Calculated properties

Within SCAN+rVV10, monoclinic CsRbH$_2$Br$_3$Cl (space group C2) is found to have a formation energy of -1.35 eV per atom.
Within MACE-MPA-0 (machine-learned potential), orthorhombic CrIr$_5$ (space group Amm2) is found to have a formation energy of -0.09 eV per atom.
Within BEEF-vdW, monoclinic Sr$_3$LaAg$_2$Zn$_2$ (space group Cm) is found to have a formation energy of -0.27 eV per atom.
Within mBEEF, tetragonal GaAl$_4$N$_2$P$_3$ (space group I-4m2) (remark: doubtful: it includes the strain energy of another functional's geometry) is found to have a formation energy of -0.77 eV per atom.
rhombohedral ZnPS$_3$ (space group R-3) was studied in SevenNet-l3i5+D3(BJ) (machine-learned potential), where its formation energy equals -0.52 eV per atom.
Within r²SCAN+D3(BJ), orthorhombic Sc$_6$ZnCd$_4$Si (space group Amm2) is found to have a formation energy of -0.41 eV per atom.
Within MACE-MPA-0 (machine-learned potential), cubic AcOH (space group F-43m) is found to have a formation energy of -2.24 eV per atom.
Within LDA, Li2CaGe (space group Fm-3m) is found to have a formation energy of -0.51 eV per atom.